DFT results

Crystal; Symmetry; Theory; Result
YIrGa6; P4/mmm; DFT-r2SCAN; resistivity times mean free path along worst axis 17.8 ×10⁻¹⁶ Ω m²
orthorhombic Ag3Ba4Cu; Pmm2; DFT-r2SCAN; "states at the Fermi level per eV per atom of its element (Ba 5d) 0.98; states at the Fermi level per eV per atom of its element (Cu 3d) 0.054; states at the Fermi level per eV per atom of its element (Ag 4d) 0.029"
monoclinic Rh4SbSn3; Pm; DFT-r2SCAN; "interband ε2 (0.5 eV) 15; interband ε2 (0.75 eV) 13; interband ε2 (1 eV) 18; interband ε2 (1.25 eV) 28; interband ε2 (1.5 eV) 23; interband ε2 (2 eV) 19"
ScTiRuIr; F-43m; DFT-r2SCAN; "reflectance (450 nm) 49 %; reflectance (550 nm) 51 %; reflectance (633 nm) 55 %; reflectance (650 nm) 56 %"
cubic CoEuH6La; F-43m; DFT-r2SCAN; "field gradient Vzz (La) 0.00 ×10²¹ V/m²; field gradient Vzz (Eu) 0.00 ×10²¹ V/m²; field gradient Vzz (Co) 0.00 ×10²¹ V/m²; field gradient Vzz (H) 0.36 ×10²¹ V/m²; field gradient's asymmetry (H) 0.25; quadrupole coupling size (H) 0.025 MHz"
orthorhombic ScYZr2; Amm2; DFT-r2SCAN; states at the Fermi level 0.93 per eV per atom
orthorhombic LaSe4Y2; Cmcm; r2SCAN+rVV10; "wavelength (dip in reflectance) 720 nm; reflectance (dip in reflectance) 12 %"
triclinic Au6GaSi; P-1; DFT-r2SCAN; "unscreened plasma energy of free electrons 6.10 eV; least unscreened plasma energy over polarisations 5.77 eV; lowest plasmon 10.79 eV; plasmonic quality −ε1/ε2 at 633 nm 0.99; sunlight absorbed by an opaque piece 23 %; daylight through a 10 nm film 21 %"
orthorhombic Ni5Pt6Zn; Immm; DFT-r2SCAN; "plasma frequency 5.47 eV; rms Fermi velocity 4.38 ×10⁵ m/s; resistivity times mean free path 9.32 ×10⁻¹⁶ Ω m²; lowest plasma frequency 5.16 eV; highest plasma frequency 5.71 eV; resistivity times mean free path along best axis 8.38 ×10⁻¹⁶ Ω m²"
Mg8Ir2Cu; C2/m; DFT-r2SCAN; "permittivity at 633 nm (ε1) -6.7; permittivity at 633 nm (ε2) 18"
monoclinic Cd2CuF9K3; C2/m; r2SCAN+U; net moment 0.00 μB per atom
tetragonal GePt2SiSr; P4/nmm; DFT-r2SCAN; "shear modulus 38.2 GPa; Young's modulus 104 GPa; Poisson ratio 0.36; density 10.1 g/cm³; hydrostatic bulk modulus 122 GPa; universal anisotropy index 0.97"